{"compound": "fully strained Si₀.₅Ge₀.₅ on Si(001)", "system": "Ge atom (bonded to 2 Ge at 2.46 Å and 1 Si at 2.46 Å; 3.6 Å from the defect's centre; 4.7 Å into the Si0.5Ge0.5 from the interface) at a Si vacancy (charge -2; 2.1 Å into the Si0.5Ge0.5 from the interface) in a stack", "method": "r2SCAN ΔSCF on HSE06 geometries", "remark": "atoms' shifts narrowly missed their lab check; one small model of the interface", "change in the same atom's Ge 2p binding energy on introducing the defect [eV]": -0.95}